DFT results

A Ti atom (bonded to 3 O and 5 C) of gaseous trimethoxo(pentamethylcyclopentadienyl)titanium (Ti(C5Me5)(OMe)3) (gas phase, single molecule) was studied in RPBE ΔSCF on r2SCAN+rVV10 geometries (remark: less sure for a transition metal in a compound), where its core-level Ti 2p3/2 binding-energy shift (relative to Ti bonded to 4 Cl in gaseous TiCl4) equals -3.33 eV. Within HSE06 on r2SCAN+rVV10 geometries, wurtzite AlN with 25% Mg and 12.5% Ta on the cation sublattice ((0001) film, equibiaxial strain +2%, one SQS realization, cell contents Al30Mg12Ta6N48) (remark: this method missed its lab check) is found to have a calculated band gap (counting any defect levels) of 2.85 eV. Within r2SCAN meta-GGA, an O atom (bonded to 3 In and 1 Ga; 2.59 Å from the defect) at an O vacancy holding one H (charge -1; as H on metal; the missing O was bonded to 3 In and 1 Ga; nearest metals Ga at 1.4 Å, In at 2.0 Å, In at 2.5 Å, In at 3.6 Å and Ga at 3.9 Å) in amorphous In-Ga-Zn oxide (In:Ga:Zn = 3:1:1) (remark: such values missed their lab check; a learned potential made the glass; metals trap two of the electrons, and in HSE06 such forms are almost never as stable as charge +1) is found to have a quadrupole coupling C_Q of ¹⁷O of 2.80 MHz and a field-gradient asymmetry η of 0.37. Within ωB97M-V//ωB97X-D3(BJ), the gas-phase dissociative ionization e⁻ + SiCl(OMe)2 → SiCl(OMe) + OCH3⁺ (rearranged) + 2 e⁻ (remark: not checked against measurements) is found to have a thermochemical threshold energy at 0 K of 9.83 eV. The reaction Ru(tmm)(CO)3 → Ru(tmm)(CO)2* + CO (Ru(tmm)(CO)3 = tricarbonyl(trimethylenemethane)ruthenium) at a full inhibitor layer of butylphosphonic acid (bound by BuPO3H2 + OH* → PC4H10O3* + H2O; 1.4 per nm²), less one molecule per cell, on amorphous WO3 with 4.1 OH per nm² (a model of tungsten's native oxide) (1.46 nm² cell) was studied in r2SCAN+rVV10 (remark: an unconfirmed saddle; one patch of a glass that a learned potential made), where its reacting Ru-O distance at the transition state equals 2.65 Å and its reacting Ru-C distance at the transition state equals 2.61 Å. Within GGA-PBEsol, randomly placed interstitial N atoms in tetragonal MoSi2 (I4/mmm) (N_defects/N_sites = 12.2/100) (remark: not fully relaxed) is found to have a density of 6.05 g/cm³ and a volume change from the perfect crystal with as many sites (uncertain by 0.5 points or more) of 8.5 %. H trapped at a vacancy of Ti in orthorhombic TiSi2 (Cmcm) (H with 2 Si and 2 Ti neighbors, including Ti vacancy formation, chemical potentials from gaseous H2 for H and the pure element for Ti) was studied in r2SCAN meta-GGA (remark: not checked against measurements), where its solution energy (without zero-point energy) equals 3.73 eV and its solution energy (with zero-point energy) equals 3.75 eV. an isolated pair of neutral Fe and Sn atoms (lowest electronic state found, head-on collision, by centre-of-mass energy) was studied in scalar-relativistic Hartree-Fock (remark: not checked against measurements), where its distance of closest approach (at 1000 eV) equals 0.615 Å and its distance of closest approach (at 3000 eV) equals 0.4397 Å. The reaction S(g) → S(surface) on S-covered Cu(110) at a coverage of 11.2 S atoms/nm², starting from the clean surface (A = 0.72 nm² per surface cell) was studied in r2SCAN+rVV10 (remark: this method missed its lab check; a rebuilt layer, which a real surface needn't reach), where its mean reaction energy (from zero up to this coverage) equals -4.39 eV. gaseous dmae (name: 2-dimethylaminoethoxyl radical) was studied in r2SCAN-D4//ωB97X-D3(BJ) (remark: not checked against measurements), where its vertical ionization energy equals 8.02 eV, its adiabatic ionization energy (the cation is rearranged) equals 5.23 eV, its vertical electron affinity equals 1.24 eV and its anion vertical detachment energy equals 1.85 eV. Within HSE06 on r2SCAN+rVV10 geometries, centrosymmetric orthorhombic (Pbcn) Hf0.5Zr0.5O2 with Y dopants on 6.25% and Ta dopants on 6.25% of the metal sites (cell and ions relaxed to zero stress, single Hf14Zr14Y2Ta2O64 SQS cell) (remark: not checked against measurements) is found to have a highest filled level relative to the polar Pca21 phase's (aligned at the anions) of -0.36 eV and a lowest empty level relative to the polar Pca21 phase's (aligned at the anions) of 0.15 eV. Within PBEsol ΔSCF on r2SCAN+rVV10 geometries, an Al atom (bonded to O and 2 C, and to O of the surface) of intact adsorbed AlMe2(OiPr) on amorphous HfO2 with 6.7 OH per nm² (coverage 0.84 per nm²) (remark: not checked against measurements; one small patch, and a learned potential made the glass) is found to have a core-level Al 2p3/2 binding-energy shift (relative to Al bonded to O and 2 C in gaseous AlMe2(OiPr)) of -2.07 eV. the wet-etch step in which aqueous OH⁻ breaks the Si-O bond of the SiO2 cluster model Si(OSiH3)3-OSiH3 (plus 3 explicit H2O, etchant conc. 1 M, proceeding associatively) was studied in LC-ωPBE-D3(BJ)/SMD//B3LYP-D4 (remark: this method missed its lab check; the change with temperature is unreliable), where its log10 of the Eyring rate per bond in s⁻¹ (80 °C, 1 mol/L of etchant) equals 1.7. An O atom (bonded to 2 In and 1 Zn at 1.89 to 2.12 Å) in amorphous In-Ga-Zn-O (In:Ga:Zn = 2:2:1) (undefected host, quenched structure no. 3) was studied in HSE06 on r2SCAN geometries (remark: such values missed their lab check; a learned potential made the glass), where its quadrupole coupling C_Q of ¹⁷O equals 5.20 MHz. Within PBE0-D3(BJ)//ωB97X-D3(BJ), the gas-phase protolysis RuOF4 + N2H4 → RuO(NH2NH)F3 + HF (remark: the same calculation in ωB97M-V missed its lab check on transition metals' reaction enthalpies) is found to have a reaction enthalpy at 298 K of -143.7 kJ/mol. a 4-layer stack of BN in Ab Bc Ab Bc stacking (stacking listed bottom to top, anions in uppercase, under an out-of-plane electric field D/ε0, positive pointing up, fixed atomic positions) was studied in rev-vdW-DF2 (remark: not checked against measurements), where its out-of-plane electronic polarizability per area over ε0 (slope of the potential step against the field) equals 8.37 Å. the gas-phase reaction CH2F2 → CHF + HF was studied in transition-state theory on PBE0-D3(BJ) with Lindemann falloff (remark: the same calculation in ωB97M-V missed its lab check on main-group rates; the saddle lies below the separated products), where its log10 of the rate constant in s⁻¹ (300 °C, in 100 Pa of N2) equals -18.1. The etch reaction MgCl2(s) + PMe3(g) → MgCl2(PMe3)(g) of solid MgCl2 (R-3m) was studied in rev-vdW-DF2//r2SCAN+rVV10 (remark: only r2SCAN+rVV10 has a lab check's verdict), where its overall reaction energy per atom removed equals 1.36 eV. the dissociative (e,2e) reaction of gas-phase IrCl4 leading to neutral IrCl3 and the Cl⁺ ion was studied in PBE0-D3(BJ)//ωB97X-D3(BJ) (remark: not checked against measurements), where its thermochemical threshold energy at 0 K equals 15.32 eV. a P4mm KNbO3(001) ferroelectric capacitor with SrO-terminated SrIrO3(001) top and bottom electrodes in short circuit (thickness 17 cation planes, terminated by NbO2, SrIrO3 in the cubic perovskite structure strained to match the ferroelectric, abrupt junctions, single-domain state) was studied in spin-polarized r2SCAN+rVV10 on geometries relaxed without spin (remark: the same calculation in r2SCAN+rVV10 missed its lab check; sensitive to the k-mesh; carriers spilled into the film in r2SCAN+rVV10, so barriers and fields reflect a pinned band edge, not the interface; includes any change in the interface's bonding), where its change in the electron barrier on polarization switching (pointing away from the electrode minus toward it) equals 0.58 eV. The Vac_N–Ga_Al pair in AlN (minimum-energy configuration at every charge state) was studied in DD-r2SCAN (remark: not checked against measurements), where its lowest principal value of the elastic dipole (positive if it expands the crystal) (charge +1, Fermi level at the valence band top) equals -4.1 eV, its middle principal value of the elastic dipole (positive if it expands the crystal) (charge +1, Fermi level at the valence band top) equals -2.0 eV and its highest principal value of the elastic dipole (positive if it expands the crystal) (charge +1, Fermi level at the valence band top) equals 7.7 eV. Within transition-state theory on optB88-vdW//r2SCAN+rVV10 (no better than guessing on published processes), the initial uptake of MoOCl4 after the inhibitor (dimethylamino)trimethylsilane (100 Pa; a full layer wherever it stays) on uncovered TiN(100) compared with amorphous SiO2 having an OH density of 4.1 nm⁻² (precursor pressure at the surface 10 Pa) (remark: r2SCAN+rVV10 missed its lab check on sticking probabilities; first steps on ideal surfaces, not a film's selectivity; one patch of a glass that a learned potential made; the slab has a lower form; this approach missed its lab check on selectivity) is found to have a log10 of the uptake rate on TiN(100) over that on SiO2 (250 °C) of 17.4. Within r2SCAN+rVV10 with HSE06 band edges + a polaron self-interaction correction, Ag_In in InP (Δμi = 0 for all elements, relative to the elemental phases) (remark: not checked against measurements) is found to have a formation energy with Fermi level in mid gap of 2.45 eV and a most stable charge with Fermi level in mid gap of -1 e. The reaction [C4H11O3Si]* + Mo(CO)6 → [C4H11O3Si]Mo(CO)5* + CO at a full inhibitor layer of butyltrihydroxysilane (bound by Si(nBu)(OH)3 + NH2* → SiC4H11O3* + NH3; 3.4 per nm²), less one molecule per cell, on a-Si3N4 with an areal density of 4.3 per nm² for NH2 and 4.3 per nm² for NH (slab cell with a surface area of 1.16 nm²) was studied in r2SCAN+rVV10 (remark: not checked against measurements; its edge-sharing tetrahedra may be unusually reactive; one patch of a glass that a learned potential made; the reference layer relaxed to a lower form; the slab has a lower form), where its reaction energy (from the separated reactants to the adsorbed products) equals 0.10 eV. Within ωB97M-V//ωB97X-D3(BJ), the formation of IrH(CH2CHCH2)(OH)(CO)3 from Ir(CH2CHCH2)(CO)3 and H2O by gas-phase oxidative addition (remark: this method missed its lab check on transition metals' reaction enthalpies) is found to have a reaction enthalpy at 298 K of 89.8 kJ/mol, a Gibbs energy of reaction at 100 °C and 1 bar of 141.4 kJ/mol, a Gibbs energy of reaction at 200 °C and 1 bar of 155.4 kJ/mol, a Gibbs energy of reaction at 300 °C and 1 bar of 169.2 kJ/mol and a Gibbs energy of reaction at 400 °C and 1 bar of 182.9 kJ/mol. Within HSE06 hybrid DFT, the N-for-C substitution in the near-interface region of the SiO2/4H-SiC(11-20) stack (Δz = 2.4 Å into 4H-SiC from interface 1) (remark: one site in one model; shallow levels aren't counted) is found to have a stable charge with the Fermi level at the VBM of 4H-SiC of 1 e and a stable charge with the Fermi level at the CBM of 4H-SiC of -1 e. Within harmonic transition-state theory on optB88-vdW//rev-vdW-DF2, the reaction Mo(HF)NF5* → MoNF5* + HF* on Mo/N-terminated β-Mo2N(001) (remark: the same calculation in rev-vdW-DF2 missed its lab check on barriers; no saddle, as the path falls straight to the products; a reactant or product has no intact minimum) is found to have a log10 of the backward rate constant in s⁻¹ (300 °C, per site at unit coverages) of 7.8. Within optB86b-vdW on r2SCAN geometries, vacancy-mediated migration of Mo in trigonal Ta2C (P-3m1) (occupying the Ta lattice site, associated with a missing Ta atom) (remark: not checked against measurements) is found to have a solute-vacancy binding energy (positive if they attract) of 0.10 eV. Within ωB97M-V//ωB97X-D3(BJ), gaseous Si(NH3) (name: amminesilicon) is found to have a Si 3p share of the extra electron's orbital in the fragmented anion of 99 % and a root-mean-square radius of the extra electron's orbital in the fragmented anion of 2.0 Å. The Vac_O–Vac_Mg pair in MgO (charge +1, spin 1/2, about C4v symmetry, nucleus: Mg with 6 O at 2.06 to 2.15 Å, 2.15 Å from the atom with the most spin, mean of 4 alike) was studied in PBEsol on HSE06 geometries, where its quadrupole coupling eQVzz/h of ²⁵Mg equals 1.07 MHz and its net spin on the atom (in its Voronoi cell) equals -0.004 electrons. Within DD-PBE0, Cl on O's site in amorphous InGaZnO4 (cooled at 270 K/ps) (at an O site originally bonded to Ga at 1.87 Å, Zn at 2.03 Å, Zn at 2.05 Å, In at 2.26 Å) (remark: a learned potential made the glass; not checked against measurements; one site in one model; includes a lasting rearrangement of the glass) is found to have a transition level below conduction band (+1/-1) of 0.11 eV. the aqueous oxidation of the Si-Si bond of SiH2(SiH3)-SiH3 (a cluster model of silicon) by H2O2 with H3O⁺ (3 additional explicit water molecules, 1 M preassociated etchant, single-step oxidation) was studied in ωB97M-V/SMD//B3LYP-D4 (remark: this method missed its lab check; probably too high, as this functional overestimates saddles with a long O-O bond), where its Gibbs energy of the transition state relative to the separated reactants (2 Si-O bonds form, Si-Si breaks, O-O breaks and 2 H transfers, 25 °C) equals 140.3 kJ/mol.